CoNi3Si8 in Cmmm, orthorhombic, Ge_{Si} center (next to 2 Co, 2 Ni and 6 Si), 12.5% Ge-doped by PBEsol -> cell parameter a 7.635 angstrom, cell length b 10.74 angstrom, cell parameter along the c axis 3.821 angstrom, mean distance between the dopant and its 10 nearest neighbours 2.561 angstrom, ΔV_atom/V_atom 2.184 %
1T-HfS2 in P-3m1, Cl substituting for S, 1 in 18 by r²SCAN+D3(BJ) -> cell parameter a 3.608 angstrom, cell parameter along the c axis 5.890 angstrom, mean distance between the dopant and its 3 nearest neighbours 2.669 angstrom, ΔV_atom/V_atom -0.239 %